First-principles data

Compound & Symmetry & Case & Method & Strain energy per atom [meV atom⁻¹] & Shear stress τ [GPa] \\
\hline
Cu$_{3}$N (copper nitride) & Pm$\bar{3}$m & +1.8% shear strain between [001] and [110] & r²SCAN & 0.277 & 0.364 \\